Simulation summary

Crystal & Symmetry & Case & Method & Remark & Result \\
\hline
O vacancy with added S near the amorphous SiO$_{2}$/amorphous InGaZnO$_{4}$ interface (model 2) & - & 5.7 Å into the a-SiO$_{2}$ from interface 1 & HSE06 hybrid DFT & one site in one model; shallow levels aren't counted & thermodynamically stable charge state with E$_{F}$ at the valence band maximum of amorphous InGaZnO$_{4}$ 1 e; most stable charge state when E$_{F}$ lies at the CBM of a-InGaZnO$_{4}$ 0.00 e \\
amorphous InGaZnO4 & - & In atom (neighbours O at 2.01, 2.10 and 2.15 Å; H at 1.78 Å; nearest metal Ga at 3.17 Å; 1.78 Å from the defect) at an O vacancy holding two H (charge 0; as two H on metals; the missing O was bonded to 3 In and 1 Zn; nearest metals In at 2.1 Å, In at 2.3 Å, Zn at 2.3 Å, In at 2.4 Å and Zn at 2.9 Å) & LAK ΔSCF on r2SCAN geometries & not checked against measurements; a learned potential made the glass; includes a lasting rearrangement of the glass & In 3d core-level binding energy shift relative to the In average in the defect-free film 0.11 eV \\
monoclinic hafnium(IV) oxide & - & Ti$_{\mathrm{Hf}}$ & G0W0@r2SCAN + r2SCAN relaxation energies & less sure for a partly filled d or f shell; the host's gap may be too narrow; not converged with the cell's size; not checked against measurements & (0/-) defect level above the top of the valence band 3.89 eV \\
free pair of neutral lithium and gallium atoms & - & lowest-energy state found, with respect to the isolated atoms & scalar-relativistic LDA & not checked against measurements & interaction energy at a separation of 0.07 Å 11312.8 eV; interaction energy at a separation of 0.1 Å 6623.4 eV; interaction energy at a separation of 0.125 Å 4618.8 eV; interaction energy at a separation of 0.15 Å 3363.9 eV; interaction energy at a separation of 0.2 Å 1922.7 eV; interaction energy at a separation of 0.25 Å 1179.9 eV \\
product complex of the gas-phase protolysis IrCp(CO)2 + HCl → IrCl(CO)2 + CpH & - & singlet state & PBE0-D3(BJ)//ωB97X-D3(BJ) & not checked against measurements & ΔH_298 with respect to the isolated reactants -24.9 kJ mol⁻¹ \\
Lu$_{3}$SnC & #221 & cell and coordinates from the r²SCAN meta-GGA & r2SCAN with spin–orbit coupling + Boltzmann transport with a constant mean free path & the same calculation in r2SCAN missed its lab check & apparent carrier concentration from the magnitude of the mean Hall coefficient at 295 K 0.970 ×10²² cm⁻³; Hall mobility per nanometre of carrier mean free path (T = 295 K) 3.11 cm²/(V s) \\
Si(111):H with one H per top Si & - & etch step (*Si)SiCl3 + Cl(g) → *Si• + SiCl4(g) (Cl• breaking the last Si-Si back bond), simulation cell with a 1.15 nm² cross-section parallel to the surface & rev-vdW-DF2//r2SCAN+rVV10 & not checked against measurements & ΔE$_{des}$ of the gaseous product 0.34 eV \\
trigonal tellurium & - & Cu$_{\mathrm{i}}$ & HSE06 + a hydrogenic model with r2SCAN's band mass & an unsure finite-size correction; a lower state may be missing; spin-orbit coupling matters here, and is left out; less sure for a partly filled d or f shell; this method missed its lab check & (+/0) defect level above the top of the valence band 0.72 eV; (+/0) defect level below the bottom of the conduction band 0.00 eV \\
Si$_{40}$C$_{44}$H$_{60}$ model of a-SiC:H at 42 at% H & - & reaction Si-Si + H2O → Si-OH + H-Si of one molecule with one Si-Si bond, for one 2.4 Å bond taken as typical, with Si (coordinated to 3 C and 1 Si, at 89°, 111° and 119° to the bond) displaced from the attacked Si (coordinated to 1 H, 1 C and 2 Si) & PBE0-D3(BJ) on r2SCAN+rVV10 geometries & barely checked against measurements; the glass is a bond-switching model; probably about 0.2 eV too low, to judge by coupled cluster on molecules & TS energy (relative to the isolated molecule and bare glass) 2.80 eV; barrier height from the molecule's lowest-energy configuration adjacent to the bond 3.24 eV \\
aqueous [Fe(C3H4N2)(OH)(H2O)4]²⁺ & - & octahedral, sextet, ligand bound by 1 ring N, protonated at ring N; ligand, in any protonation state: pyrazole & B3LYP-D4/C-PCM with 12 explicit outer waters & - & Fe–N(ligand ring) bond length (mean) 2.110 Å; average Fe–OH bond length 1.882 Å; mean bond length ⟨Fe–O$_{w}$⟩ 2.098 Å; number of H-bonds donated by the solute to the outer waters 8; hydrogen-bond number N$_{HB}$ (donor: outer waters, acceptor: solute) 2 \\
CH$_{3}$C(C)CHC(C)CH$_{3}$* + O* → CH$_{3}$C(C)CHC(C)CH$_{2}$* + OH* on Ru(0001) & - & - & harmonic transition-state theory on rev-vdW-DF2 & this method missed its lab check on barriers; the barrier may be too low, as DFT didn't follow the whole path & common logarithm of the rate constant of the forward reaction in s⁻¹ per site, at 200 °C and unit coverages -3.7; common logarithm of the rate constant of the forward reaction in s⁻¹ per site, at 300 °C and unit coverages -0.8; common logarithm of the rate constant of the forward reaction in s⁻¹ per site, at 400 °C and unit coverages 1.3; log10 of the reverse rate coefficient in s⁻¹ per surface site at 300 °C, for unit coverages of the reacting species 6.0 \\
amorphous SiO2 with 4.1 OH per nm² & - & reaction O-H* + Hf(NEtMe)4 → O-Hf(NEtMe)3* + HNEtMe (Hf(NEtMe)4 = tetrakis(ethylmethylamido)hafnium) at a full inhibitor layer of (dimethylamino)trimethylsilane (bound by SiMe3(NMe2) + H* → SiC3H9* + C2H7N; 2.8 per nm²), less one molecule per cell,, 1.45 nm² cell & r2SCAN+rVV10 & not checked against measurements; from a constrained structure, not a true saddle; one patch of a glass that a learned potential made; the slab has a lower form & apparent barrier (transition state vs. separated reactants) -0.53 eV; activation energy from the adsorbed state 0.28 eV \\